Calculations on an O atom (bonded to 1 In, 2 Ga and 1 Zn; 3.37 Å from the defect) at an O vacancy holding one H (charge -1; as H on metal; the missing O was bonded to 2 In and 1 Zn; nearest metals Zn at 1.4 Å, Ga at 1.5 Å, In at 2.4 Å, Zn at 2.9 Å and Zn at 3.5 Å) in amorphous phase of InGaZnO4 (3 K/ps quench) with r2SCAN (remark: not checked against measurements; a learned potential made the glass; metals trap two of the electrons, and in HSE06 such forms are almost never as stable as charge +1; without the cell's charged background, about 0.2 eV higher per unit of positive charge; with the core hole its sign may differ) yield an initial-state O 1s binding-energy shift (relative to its element's mean in the defect-free film) of 0.38 eV and an initial-state O 1s binding-energy shift (relative to the same atom without the defect) of 0.09 eV.